Simulation summary

r2SCAN+rVV10 predicts that La6SiSe2S3 (C2/m, no. 12) has an interband imaginary permittivity ε″ at 0.5 eV of 49, an interband imaginary permittivity ε″ at 0.75 eV of 12, an interband imaginary permittivity ε″ at 1 eV of 5.3, an interband imaginary permittivity ε″ at 1.25 eV of 3.8, an interband imaginary permittivity ε″ at 1.5 eV of 4.3 and an interband imaginary permittivity ε″ at 2 eV of 5.2.